Calculated properties

When the (010) face of Sr2SbSnP in P21/m (4.4 Å film) is calculated with DFT-PBEsol, the surface energy is 0.55 J/m². We ran DFT-HSE06 on the (10-10) surface of Nb2CuAl3 in P63/mmc (13.3 Å film) (remark: doubtful: it includes the strain energy of another functional's geometry) and found that its surface energy is 2.31 J/m². When the (110) face of Ru5V4Sc in P4/mmm (8.5 Å film) is calculated with MACE-MPA-0 (machine-learned potential), the surface energy is 1.98 J/m². When the (100) face of Zn3Hg2S5 in Imm2 (5.9 Å film) is calculated with HISS+SOC (remark: doubtful: it includes the strain energy of another functional's geometry), the surface energy is 0.41 J/m². When the (010) surface of InGaAlP3 in Cc (11.9 Å film) is calculated with DFT (LDA) (remark: doubtful: it includes the strain energy of another functional's geometry), the surface energy is 0.97 J/m². We ran DFT-HSE06 on the (010) face of Al4Ni2ScCa in Amm2 (4.0 Å film) (remark: doubtful: it includes the strain energy of another functional's geometry) and found that its surface energy is 1.51 J/m². We ran PET-OMAD-S (machine-learned potential) on the (110) surface of RuPt8 in I4/mmm (11.7 Å film) and found that its surface energy is 1.97 J/m². We ran DFT-PBEsol on the (110) face of In4Ti5 in I4/mmm (21.4 Å film) and found that its surface energy is 1.73 J/m².